DFT results

According to DFT-r2SCAN, Sc2Mn3Ni (R-3m) has a total magnetic moment per atom of 0.0 μB/atom.
At the r2SCAN+rVV10 level, Co2PdBi (P4/nmm) (remark: the magnetic order is undecided) shows a total magnetic moment per atom of 0.0 μB/atom.
According to r2SCAN+rVV10, Ra2Ba4Au3Sb3 (P-3m1, no. 164) has a total magnetic moment per atom of 0.0 μB/atom.
According to r2SCAN+rVV10, YPtTiTe5 (P-1, no. 2) (remark: the magnetic order is undecided) has a total magnetic moment per atom of 0.0 μB/atom.
According to rVV10, tetradymite-type Sb2Te2S has a total magnetic moment per atom of 0.0 μB/atom.
At the DFT-r2SCAN level, Ti2RhCu2Ge2Si2 (P4mm, no. 99) shows a total magnetic moment per atom of 0.0 μB/atom.
At the DFT-r2SCAN level, Au5BO4 (P1, no. 1) (remark: the magnetic order is undecided) shows a total magnetic moment per atom of 0.0 μB/atom.
According to DFT-r2SCAN, InMoN2 (P63/mmc, no. 194) has a total magnetic moment per atom of 0.0 μB/atom.